At the HSE06 level, B on Si's site next to interstitial H in beta-Si3N4 (P63/m) (charge -1, spin 1/2, about C1 symmetry, nucleus: N with 1 B at 1.62 Å and 2 Si at 1.73 Å, 2.35 Å from the atom with the most spin) (remark: this charge is never the stable one) shows a ¹⁴N isotropic hyperfine coupling constant of 6.89 MHz, a ¹⁴N anisotropic hyperfine constant b (A∥ = a + 2b) of 4.00 MHz, a ¹⁴N nuclear quadrupole coupling constant of -2.42 MHz, a ηQ of 0.32, a N↑ − N↓ in the atom's Voronoi cell of 0.065 electrons and a s contribution to the site's PAW-sphere spin magnetisation of 0.003 electrons.